1. a-InGaZnO₄ model prepared by cooling at 3 K/ps, Zn atom (bonded to 4 O; 3.69 Å from the defect) at interstitial H (charge -1; as a hydroxyl; nearest metals Zn at 2.2 Å, In at 2.6 Å, Ga at 2.6 Å, In at 2.7 Å and In at 2.8 Å): LAK on r2SCAN geometries (remark: such values missed their lab check; a learned potential made the glass; metals trap two of the electrons, and in HSE06 such forms are almost never as stable as charge +1; includes a lasting rearrangement of the glass) C_Q(⁶⁷Zn) 14.8 MHz